Calculated properties

| Crystal | Space group | Functional | Result |
|---|---|---|---|
| triclinic Li1 Na3 O5 Te1 | P-1 | r2SCAN | shear modulus G 43.3 GPa; Young's modulus E 106 GPa; negative ratio of transverse to axial strain 0.23; theoretical density 4.03 g/cm^3; bulk modulus of elasticity 58.1 GPa; elastic anisotropy index Aᵁ 1.5 |
| monoclinic As1 Ba4 Cl1 I2 | P2/m | r²SCAN+rVV10 | As-site Vzz -2.17 ×10²¹ V/m²; asymmetry parameter of the electric field gradient at As 0.09; modulus of the arsenic nuclear quadrupole coupling e²Qq/h 16.3 MHz; highest ν_NQR(As) 8.15 MHz; Cl-site Vzz -0.89 ×10²¹ V/m²; asymmetry parameter of the electric field gradient at Cl 0.45 |